First-principles data

1. Na<sub>3</sub>La<sub>2</sub>NpTe<sub>6</sub> [C2/m, #12]: r2SCAN+rVV10 field gradient Vzz (La) 1.49 ×10²¹ V/m², field gradient's asymmetry (La) 0.10, quadrupole coupling size (La) 7.44 MHz, highest NQR line (La) 1.59 MHz
2. CsRhUSe<sub>3</sub> [Cmcm, #63]: r2SCAN+rVV10 field gradient Vzz (Cs) 8.34 ×10²¹ V/m², field gradient's asymmetry (Cs) 0.41, quadrupole coupling size (Cs) 0.692 MHz, highest NQR line (Cs) 0.146 MHz, field gradient Vzz (Rh) -10.2 ×10²¹ V/m², field gradient's asymmetry (Rh) 0.67
3. Hg<sub>2</sub>SnF<sub>8</sub> [C2/m, #12]: DFT-r2SCAN field gradient Vzz (Sn) -3.67 ×10²¹ V/m², field gradient's asymmetry (Sn) 0.09
4. Hf<sub>3</sub>Zr<sub>3</sub>MnBi<sub>2</sub> [P-62m, #189]: DFT-r2SCAN field gradient Vzz (Bi) 1.70 ×10²¹ V/m², field gradient's asymmetry (Bi) 0.06, quadrupole coupling size (Bi) 17.4 MHz, highest NQR line (Bi) 2.89 MHz
5. K3Na2IrO6 [C2/m]: DFT-r2SCAN field gradient Vzz (Na) 1.14 ×10²¹ V/m², field gradient's asymmetry (Na) 0.25, quadrupole coupling size (Na) 2.87 MHz, highest NQR line (Na) 1.45 MHz
6. CdSbAt [P2<sub>1</sub>/m, #11]: r2SCAN+rVV10 field gradient Vzz (At) -73.2 ×10²¹ V/m², field gradient's asymmetry (At) 0.01
7. cesium europium bromide [Pnma, #62]: r2SCAN+rVV10 field gradient Vzz (Cs) 2.50 ×10²¹ V/m², field gradient's asymmetry (Cs) 0.56, quadrupole coupling size (Cs) 0.207 MHz, highest NQR line (Cs) 0.043 MHz, field gradient Vzz (Eu) -1.18 ×10²¹ V/m², field gradient's asymmetry (Eu) 0.83
8. Ba<sub>2</sub>Ca<sub>2</sub>SbAsO [I4mm, #107]: r2SCAN+rVV10 field gradient Vzz (O) 0.85 ×10²¹ V/m², field gradient's asymmetry (O) 0.00, quadrupole coupling size (O) 0.523 MHz, highest NQR line (O) 0.157 MHz
9. La<sub>6</sub>RuRh [R-3, #148]: DFT-r2SCAN field gradient Vzz (La) -6.39 ×10²¹ V/m², field gradient's asymmetry (La) 0.36, quadrupole coupling size (La) 31.8 MHz, highest NQR line (La) 6.73 MHz, field gradient Vzz (Ru) -0.09 ×10²¹ V/m², field gradient's asymmetry (Ru) 0.00
10. Y<sub>2</sub>AuAl<sub>6</sub>Ge<sub>4</sub> [R-3m, #166]: DFT-r2SCAN field gradient Vzz (Y) -0.12 ×10²¹ V/m², field gradient's asymmetry (Y) 0.00
11. FePt<sub>5</sub>P [P4/mmm, #123]: DFT-r2SCAN field gradient Vzz (Fe) -0.95 ×10²¹ V/m², field gradient's asymmetry (Fe) 0.75, field gradient Vzz (P) 1.23 ×10²¹ V/m², field gradient's asymmetry (P) 0.09
12. CrHfF6 [I4/mmm]: r2SCAN+U field gradient Vzz (Cr) -9.13 ×10²¹ V/m², field gradient's asymmetry (Cr) 0.00, quadrupole coupling size (Cr) 33.1 MHz, highest NQR line (Cr) 16.6 MHz, field gradient Vzz (Hf) -16.5 ×10²¹ V/m², field gradient's asymmetry (Hf) 0.00
13. LiAc<sub>2</sub>SbO<sub>6</sub> [C2/m, #12]: DFT-r2SCAN field gradient Vzz (Sb) -0.75 ×10²¹ V/m², field gradient's asymmetry (Sb) 0.45, quadrupole coupling size (Sb) 9.91 MHz, highest NQR line (Sb) 2.87 MHz
14. NaTl<sub>2</sub>BiF<sub>6</sub> [P2<sub>1</sub>/c, #14]: DFT-r2SCAN field gradient Vzz (Na) 0.189 ×10²¹ V/m², field gradient's asymmetry (Na) 0.40, quadrupole coupling size (Na) 0.476 MHz, highest NQR line (Na) 0.244 MHz, field gradient Vzz (Tl) -3.14 ×10²¹ V/m², field gradient's asymmetry (Tl) 0.35
15. Tl2ScInF6 [R-3, rhombohedral]: DFT-r2SCAN field gradient Vzz (In) 2.24 ×10²¹ V/m², field gradient's asymmetry (In) 0.00, quadrupole coupling size (In) 41.7 MHz, highest NQR line (In) 6.95 MHz, field gradient Vzz (F) 1.96 ×10²¹ V/m², field gradient's asymmetry (F) 0.27
16. LiBa<sub>4</sub>Sb<sub>3</sub>O<sub>12</sub> [Im-3m, #229]: DFT-r2SCAN field gradient Vzz (Li) 0.00 ×10²¹ V/m², field gradient Vzz (Ba) -2.62 ×10²¹ V/m², field gradient's asymmetry (Ba) 0.00, quadrupole coupling size (Ba) 15.0 MHz, highest NQR line (Ba) 7.49 MHz, field gradient Vzz (Sb) -30.4 ×10²¹ V/m²